Calculated properties

Task: estimate the mBEEF result for MnC18N5H16O4 (space group P-1) (remark: doubtful).
Answer: hole conductivity effective mass (directional harmonic mean) 1.439 mₑ

Q: What does r2SCAN meta-GGA give for delafossite CuGaO2 (uniaxially strained by +0.75% along [11-20]) (remark: doubtful)?
A: The hole conductivity effective mass (directional harmonic mean) is 1.677 mₑ.

Task: estimate the r2SCAN meta-GGA result for K2LiScBr6 (space group P4/mcc) (remark: doubtful).
Answer: hole conductivity effective mass (directional harmonic mean) 5.612 mₑ

Q: What does rVV10 give for dry ice (CO2) (under 3 GPa) (remark: doubtful)?
A: The hole conductivity effective mass (directional harmonic mean) is 3.352 mₑ.

Task: estimate the r2SCAN meta-GGA result for Cd2PbSSe2 (space group Cm) (using the HgCd2SSe2 cell parameters).
Answer: hole conductivity effective mass (directional harmonic mean) 0.899 mₑ

Task: estimate the r2SCAN meta-GGA result for Cd6PbS2Te8Zn3 (space group P1).
Answer: hole conductivity effective mass (directional harmonic mean) 1.494 mₑ

Task: estimate the DFT (PBEsol) result for Cd6S5Te (space group R3) (+1% [1-100] uniaxial strain, lateral dimensions fixed).
Answer: hole conductivity effective mass (directional harmonic mean) 0.336 mₑ, E_strain 0.399 meV/atom and uniaxial stress (tension positive) 0.782 GPa

Task: estimate the rVV10 result for C12H6S6 (space group C2/c) (on the lattice of C12H6Se6) (remark: doubtful).
Answer: hole conductivity effective mass (directional harmonic mean) 3.701 mₑ

Task: estimate the GLLB-SC result for Ta2Se5 (space group Pmmn) (-3% biaxial strain in the (001) plane, other dimensions held).
Answer: hole conductivity effective mass (directional harmonic mean) 0.588 mₑ

Task: estimate the HSE06+D3(BJ) result for C7H5IO2 (space group P21) (under 1.5 GPa) (remark: doubtful).
Answer: hole conductivity effective mass (directional harmonic mean) 1.435 mₑ

Q: What does r2SCAN meta-GGA give for Bi2CaO6Zr (space group P-6m2)?
A: The hole conductivity effective mass (directional harmonic mean) is 1.421 mₑ.

Task: estimate the optB88-vdW result for SSn3Te2 (space group Cm).
Answer: hole conductivity effective mass (directional harmonic mean) 0.122 mₑ

Task: estimate the r2SCAN meta-GGA result for Au3NaTe4Zr (space group P-42m) (-3.6% biaxial (100) strain at constant perpendicular cell length) (remark: doubtful).
Answer: hole conductivity effective mass (directional harmonic mean) 0.546 mₑ

Task: estimate the DFT-LDA result for C6H12Se2 (space group P-1) (remark: doubtful).
Answer: hole conductivity effective mass (directional harmonic mean) 4.106 mₑ

Q: What does rev-vdW-DF2 give for SSe5Sn3 (space group Cm)?
A: The hole conductivity effective mass (directional harmonic mean) is 0.628 mₑ.

Q: What does r2SCAN meta-GGA give for ordered AuAl0.5Ga0.5O2 (space group R-3m)?
A: The hole conductivity effective mass (directional harmonic mean) is 0.406 mₑ, the VRH shear modulus G is 67.95 GPa, the E_VRH is 181.8 GPa, the C11 is 294.6 GPa and the C12 is 105.4 GPa.

Task: estimate the r2SCAN+D3(BJ) result for C4H8N2O2Se (space group P-1) (remark: doubtful: the cell may not be fully relaxed).
Answer: hole conductivity effective mass (directional harmonic mean) 3.695 mₑ

Q: What does DFT-LDA give for Li5O5P (space group C2/m) (remark: doubtful)?
A: The hole conductivity effective mass (directional harmonic mean) is 1.619 mₑ.

Task: estimate the DFT (PBEsol) result for Al3GaIn3P7 (space group R3m) (+2% biaxial strain parallel to (0001)).
Answer: hole conductivity effective mass (directional harmonic mean) 0.258 mₑ, E_strain 8.636 meV/atom and average in-plane stress (σxx + σyy)/2 (tensile > 0) 3.040 GPa

Task: estimate the DFT (PBEsol) result for Br2LiO4Sb3 (space group Amm2) (-2% biaxial strain parallel to (100)).
Answer: hole conductivity effective mass (directional harmonic mean) 0.687 mₑ, E_strain 6.000 meV/atom and average in-plane stress (σxx + σyy)/2 (tensile > 0) -2.952 GPa

Q: What does r2SCAN+D3(BJ) give for Ba2Ag2ZnO2Te2 (space group I4/mmm)?
A: The hole conductivity effective mass (directional harmonic mean) is 0.293 mₑ.

Q: What does r2SCAN meta-GGA give for Ba2CdP2 (space group Cmc21)?
A: The hole conductivity effective mass (directional harmonic mean) is 0.404 mₑ.

Q: What does SOGGA11 give for Cl6InTl (space group R-3) (remark: doubtful)?
A: The hole conductivity effective mass (directional harmonic mean) is 3.909 mₑ.

Q: What does SCAN give for GaH5Na2 (space group P4/mmm) (using the Na2AlH5 cell parameters)?
A: The hole conductivity effective mass (directional harmonic mean) is 0.727 mₑ.

Q: What does HLE16 give for AgAl3In2Se8 (space group P-4)?
A: The hole conductivity effective mass (directional harmonic mean) is 1.347 mₑ and the median photon energy hν for optical transitions is 6.052 eV.

Task: estimate the r2SCAN meta-GGA result for CaHfN2 (space group P4/nmm).
Answer: hole conductivity effective mass (directional harmonic mean) 0.640 mₑ

Q: What does rVV10 give for C4H4N6Te5 (space group P21/c) (remark: doubtful)?
A: The hole conductivity effective mass (directional harmonic mean) is 2.692 mₑ.

Q: What does r2SCAN+D3(BJ) give for C2H12N12O4 (space group C2/c) (under 4 GPa) (remark: doubtful)?
A: The hole conductivity effective mass (directional harmonic mean) is 8.624 mₑ.

Task: estimate the r2SCAN+D3(BJ) result for stibnite (S3Sb2) (uniaxially strained by -1.5% along [001]).
Answer: hole conductivity effective mass (directional harmonic mean) 0.895 mₑ, E_strain 0.759 meV/atom and uniaxial stress (tension positive) -0.622 GPa

Q: What does WC give for Cd3STe2 (space group Imm2)?
A: The hole conductivity effective mass (directional harmonic mean) is 0.163 mₑ.

Measurements on unstrained CdS (phase not stated) find a hole mass of 0.81 m_e (1.7 K, cyclotron resonance).
Task: estimate the DFT (PBEsol) result for CdS (space group R3m) (uniaxially strained by -1.5% along [1-100]).
Answer: hole conductivity effective mass (directional harmonic mean) 0.319 mₑ, E_strain 0.943 meV/atom and uniaxial stress (tension positive) -0.717 GPa

Task: estimate the TASK result for AsFO (space group Cc) (+2% biaxial strain parallel to (100)).
Answer: hole conductivity effective mass (directional harmonic mean) 1.809 mₑ